1. IrO2 [P42/mnm], Si migration by the vacancy mechanism, on Ir's site, paired with a vacancy of Ir: r2SCAN meta-GGA Bader charge of Si in the lowest-energy configuration 3.29 e, magnetic moment of Si in the lowest-energy state 0 μB, relaxation volume in the lowest-energy state -11.7 Å^3, shortest Si-O distance in the lowest-energy state 1.83 Å
2. interstitial O atom close to the interface between SiO₂ and Si(001) (model no. 2), 5.7 Å into the amorphous SiO2 from interface 2, bonded to 1 O + 1 Si at charge 0, bonded to 2 Si at charge -2, Fermi level at the VBM of Si, against O2 molecules: HSE06 hybrid DFT (remark: one site in one model; not checked against measurements) ΔEf, charge state 0 1.61 eV, ΔEf, charge state -1 2.60 eV, ΔEf, charge state -2 2.99 eV
3. Si(110) slab with every first-layer Si singly terminated by H, C atom (in C5H3F6O2; bonded to 2 C and O) of reacted hexafluoroacetylacetone (enol) (turned into C5H3F6O2 (with H from the slab, on Si)), coverage = 0.80/nm2: r2SCAN ΔSCF on r2SCAN+rVV10 geometries (remark: not checked against measurements; other products may be lower) initial-state part of the C 1s shift (relative to C bonded to O and 2 C in gaseous Hhfac, 1.31, 1.36 and 1.52 Å from its heavy neighbours) -1.27 eV
4. Si₀.₅Ge₀.₅(100) with every Si–Ge dimer saturated by OH (on Si) and H (on Ge), adjacent dimers in a row oppositely oriented, C atom (in C4F6; bonded to 2 F and C) of reacted hexafluorobutadiene (inserted into a surface Ge-Si bond), coverage = 0.82/nm2: r2SCAN+rVV10 (remark: one random arrangement of the alloy; other products may be lower) r(C-F) 1.31 Å, bond length d(C-C) 1.33 Å, height above the topmost non-hydrogen atom of the adsorbate-free surface 2.5 Å
5. an O vacancy near the interface of Si4O5N2 on Si(001), 4.7 Å into the amorphous Si4O5N2 from interface 1, total charge 0, reaction: among the atoms of Si-Si + HF, a step that breaks F-H and forms Si-H and Si-F: r2SCAN+rVV10 (remark: one path at one site in one model; the start is hardly a minimum; may include a change elsewhere in the stack; the reactants have a lower arrangement; not checked against measurements) relative energy of the initial state (zero: separated neutral site and HF gas molecule) 0.05 eV
6. β-Si₃N₄(0001) functionalized with 6.0 NH₂ and 6.0 NH per square nanometer, reaction N-H* + Ge(OEt)4 → N-Ge(OEt)3* + EtOH (first ligand exchange), calculated in a cell of 1.50 square nanometers: RPBE//r2SCAN+rVV10 (remark: r2SCAN+rVV10 missed its lab check on barriers) transition-state energy above the adsorbed reactants 0.36 eV, ETS relative to the separated reactants 1.50 eV, ΔE‡_rev (adsorbed products → TS) 0.68 eV, effective barrier with desorption included (largest climb from any state to a later one along the reaction path) 1.50 eV
7. hexagonal vanadium nitride [P6̄m2], osmium impurity atoms dissolved, chemical potentials bounded by the elemental phases or spontaneous vacancy formation, competing compounds not considered: optB86b-vdW on r2SCAN geometries (remark: the same calculation in r2SCAN missed its lab check) activation energy for V-vacancy-mediated diffusion at equilibrium under V-rich conditions, referenced to the most stable site 7.12 eV, equilibrium Ea for V-vacancy-assisted diffusion from the ground-state site, N-rich 4.38 eV
8. cubic ScAl [Pm3̄m], unsupported (100) film with a thickness of 0.51 nm, made, 3-atomic-layer slab, Al termination on both surfaces, 300 K, current ∥ [010]: PBEsol on rescaled r2SCAN geometries (remark: not checked against measurements) G_ball/W (ΔEF = -0.2 eV) 5.78 G₀/nm, G_ball/W (ΔEF = -0.1 eV) 5.13 G₀/nm, G_ball/W (ΔEF = +0.1 eV) 3.64 G₀/nm, G_ball/W (ΔEF = +0.2 eV) 3.25 G₀/nm
9. cubic calcium fluoride [Fm3̄m], sodium–fluorine complex (Na_Ca–Fᵢ), charge 0, atom: F with 2 F at 1.64 to 1.84 Å, 1 Na at 2.18 Å and 1 Ca at 2.30 Å, part of the defect: r2SCAN meta-GGA ground-state partial charge on fluorine from Bader analysis -0.16 e
10. homogeneous gas-phase protolytic reaction between Ta(CH₃)₃Cl₂ and CH₃SH producing Ta(CH₃S)(CH₃)₃Cl and HCl: ωB97X-D3(BJ) d(Ta–S) of the new bond in the first product 2.37 Å, Mayer bond order (MBO) of the newly formed Ta–S bond in the first product 1.20, partial atomic charge (Hirshfeld) on Ta in product 1 0.64 e, length of the new hydrogen–chlorine bond in the second reaction product 1.28 Å, Mayer bond order of the new H-Cl bond in the second product 0.99
11. reaction Ru(CH3)Cp(CO)2* → Ru(cyclo[CCHCHCHCH])(CH3)(CO)2* + H* on Ru(0001) precovered with 7.5 CO per nm², 1.59 nm² of surface per periodic cell: rev-vdW-DF2 (remark: this method missed its lab check on clean surfaces' barriers) activation energy (Ea) relative to the adsorbed reactant state 0.63 eV, ETS − E(gas-phase reactant) -1.92 eV, ΔETS relative to the clean surface (gas-phase reference for both) 0.72 eV
12. Ga on Hf's site near the interface of amorphous HfO2 on amorphous InGaZnO4, 5.9 Å into the amorphous HfO2 from interface 2, at a site bonded to 7 O: r2SCAN meta-GGA (remark: one site in one model; the glass itself may hold the carrier; involves a charge at which the stack's own anions bond to each other; the same calculation in HSE06 missed its lab check) (+1/-1) charge transition level above the VBM of amorphous InGaZnO₄ 0.63 eV
13. cubic rhodium [Fm3̄m], substitutional-interstitial Cu-C pair (Cu on the Rh site), 108-site cell, d_pair = 4.27 Å, 1 host neighbor in common, CN(C–Rh) = 6: r2SCAN meta-GGA closest C-Rh contact 2.00 Å
14. ordered Hf₀.₅Zr₀.₅O₂ [Pc], aluminum–tungsten complex (Al_Hf–W_Hf), polar orthorhombic phase, Hf and Zr in alternate (001) planes, charge -2, spin 3/2, about C1 symmetry, nucleus: W with 6 O at 2.07 to 2.17 Å, part of the defect and with the most spin: DD-PBE0 on HSE06 geometries (remark: transition-metal guests' couplings missed their lab check; the orbital term is left out, and may be large; the isotropic part lacks core polarization) axial hyperfine parameter b for ¹⁸³W (with A∥ = a + 2b) 2.78 MHz
15. initially bare AlN(10-10), after adsorbing 8.6 Cl per nm², reaction Cl(g) → Cl(surface), 0.93 nm² cell: r2SCAN+rVV10 (remark: not checked against measurements; a rebuilt layer, which a real surface needn't reach) mean energy change of the reaction on going from zero to this coverage -3.29 eV
16. uncoated beta-Mo₂N(001), ordered monolayer of the phosphonic acid C4H11O3P (R-PO(OH)2 → RPO3H* + ½ H2, R = butyl), 3.69 molecules/nm², 2 per cell: optB88-vdW on rev-vdW-DF2 geometries (remark: not checked against measurements; r2SCAN+rVV10's magnetism here may be an artefact; noisy by about 0.05 eV) Φ_bare 4.15 eV